Sr2SnSeS3 (No. 40) was studied in HSE, where its calculated smallest direct band-gap energy E_g,dir equals 3.36 eV, its calculated fundamental gap including spin–orbit effects equals 3.18 eV and its calculated minimum direct band gap with spin-orbit coupling equals 3.28 eV.
Zr6CBr12 (No. 148) was studied in r2SCAN+rVV10, where its calculated smallest direct band-gap energy E_g,dir equals 0.59 eV.
Sr2YAsO6 (No. 225) was studied in r²SCAN, where its calculated smallest direct band-gap energy E_g,dir equals 4.78 eV.
Within r2SCAN+rVV10, C8H10CuNS (No. 146) is found to have a calculated smallest direct band-gap energy E_g,dir of 2.46 eV.